V₂Ni₂Au (No. 127) by SevenNet-l3i5 (machine-learned potential) -> lowest q = 0 optical phonon frequency ν_opt (minus sign if imaginary) 44.90 cm⁻¹